First-principles data

According to r2SCAN, BaSbAs2 in No. 12 has a mean interatomic distance between arsenic and its 2 nearest neighbouring atoms of 2.558 Å.
At the HSE06 level, MgAs4 in No. 14 shows a mean interatomic distance between arsenic and its 2 nearest neighbouring atoms of 2.418 Å.
At the r2SCAN level, Rb6Tl3As2P in No. 5 shows a mean interatomic distance between arsenic and its 2 nearest neighbouring atoms of 2.799 Å and a mean interatomic distance between phosphorus and its 2 nearest neighbouring atoms of 2.690 Å.
At the HSE06 level, Sr4MgZnAs4 in Cm shows a mean interatomic distance between arsenic and its 2 nearest neighbouring atoms of 2.695 Å.
According to HSE06, Cd4As5P3 in No. 1 has a mean interatomic distance between arsenic and its 2 nearest neighbouring atoms of 2.350 Å.
At the r2SCAN level, BaGeAsP in No. 24 shows a mean interatomic distance between arsenic and its 2 nearest neighbouring atoms of 2.428 Å.